| Formula | Case | Theory | Remark | Result |
|---|---|---|---|---|
| EtI adsorbed on TiN(111), with a full layer of O in the places of the next N | coverage 1.08 per nm², intact | r²SCAN+rVV10 | not checked against measurements; an idealized termination | adsorption energy, defined as E(adsorbate/surface) − E(surface) − E(free adsorbate) -0.39 eV |
| Al(N(CH$_3$)$_2$)2F* on CoAl(110) with mixed Al/Co termination | - | RPBE//rev-vdW-DF2 | the same calculation in rev-vdW-DF2 missed its lab check | energy of adsorption (negative = exothermic) -1.06 eV; formation energy relative to Al(s), CH$_4$(g), NH$_3$(g), HF(g) and H$_2$(g) 1.92 eV |
| CHF3 adsorbed on hydroxylated bixbyite Y2O3(111), with 3.1 bridging OH per nm² | coverage 0.52 per nm², intact | RPBE-D3//r²SCAN+rVV10 | not checked against measurements | adsorption energy, defined as E(adsorbate/surface) − E(surface) − E(free adsorbate) -0.41 eV |
| SiH2(NMe2)2 adsorbed on hydroxylated α-Al2O3(0001), with 15.3 bridging OH per nm² | coverage 0.73 per nm², intact | RPBE-D3//r²SCAN+rVV10 | not checked against measurements | adsorption energy, defined as E(adsorbate/surface) − E(surface) − E(free adsorbate) -0.73 eV |
| ZnCl2 adsorbed on bare bixbyite In2O3(111) | coverage 0.56 per nm², intact | HSE06-D3//r²SCAN+rVV10 | not checked against measurements | adsorption energy, defined as E(adsorbate/surface) − E(surface) − E(free adsorbate) -2.38 eV |
| Pt(MeCp)Me3 adsorbed on Si0.5Ge0.5(100)-(2×1), with one Cl on each dimer atom | molecular adsorbate, areal density 0.82 nm⁻² | RPBE-D3//r²SCAN+rVV10 | not checked against measurements; one random arrangement of the alloy | adsorption energy, defined as E(adsorbate/surface) − E(surface) − E(free adsorbate) -0.49 eV |
| N2H4 adsorbed on Ru(0001) precovered with 1.9 (EtCp) per nm² | 1.59 nm² cell | rev-vdW-DF2 | this method missed its lab check on clean surfaces | energy of adsorption (negative = exothermic) -1.10 eV |
| HNEtMe adsorbed on bare monoclinic ZrO2(-111) | coverage 0.75 per nm², intact | rev-vdW-DF2//r²SCAN+rVV10 | - | adsorption energy, defined as E(adsorbate/surface) − E(surface) − E(free adsorbate) -1.41 eV |